Simulation summary

Ir7Zr (Fm-3m, No. 225), +2% [110] uniaxial strain by HSE06 hybrid DFT -> computed energy band gap 0.00 eV
rock salt InN (Fm-3m, No. 225) by DFT-LDA -> DOS within ~0.2 eV of EF 0.038 states/eV per atom
VNbO4 (Pmn21, No. 31) by r2SCAN meta-GGA -> net magnetization 0.33 μB/atom
ordered In0.4Ga0.6As0.8Sb0.2 (I-4m2, No. 119), -1% [100] uniaxial strain by r2SCAN meta-GGA -> mean atomic volume 26.0 Å3/atom
Ga5CoHf (P4/mmm, No. 123) by DFT-LDA -> mean atomic volume 15.0 Å3/atom
In3AsS3 (Cm, No. 8) by GW (G₀W₀@r2SCAN) -> computed min. direct gap 1.471 eV, optical transition energy (median) 5.877 eV
Hf4Ta4MnFe7 (P-43m) by OFR2 -> mean atomic volume 14.4 Å3/atom
perovskite VSrO3, [110]–[001] shear strain: +2.25% by PBEsol+DMFT -> largest persistent d-electron local moment in the paramagnet 0.402 μB, largest instantaneous d-electron local moment 1.576 μB, quasiparticle mass enhancement 1.637
C6Br4F8N2O6 (P-1, No. 2) by rVV10 (remark: without LO-TO splitting) -> top zone-centre optical mode 1786 cm⁻¹
Bi2Se2Te (R3m, No. 160) by DFT-LDA -> structural energy difference relative to the Pm form -30.28 meV/atom, GH 26.90 GPa, E_Hill 67.16 GPa, Poisson's ratio (Voigt–Reuss–Hill average) 0.248
CuCsC2 (P42/mmc, No. 131) by r2SCAN meta-GGA -> stiffness matrix element C33 20.54 GPa, stiffness matrix element C44 2.16 GPa, Poisson's ratio (Voigt–Reuss–Hill average) 0.324
HAlS2 (Pmn21, No. 31) by r2SCAN+D3(BJ) -> optical transition energy (median) 7.550 eV
ordered Sc0.4Al0.4Ga0.2N (R-3m, No. 166) by DFT (PBEsol) (remark: without LO-TO splitting) -> top zone-centre optical mode 742 cm⁻¹
GaAuS2 (I-42d, No. 122) by SCAN0 -> computed min. direct gap 1.804 eV
SnInCuTeSe3 (P1, No. 1) by TPSSh -> computed min. direct gap 1.011 eV
VAu4 (C2/m), +2.4% shear strain between [010] and [100] by r2SCAN meta-GGA -> DOS within ~0.4 eV of EF 0.451 states/eV per atom, total energy per atom referenced to zero strain 1.937 meV/atom, shear stress component 1.523 GPa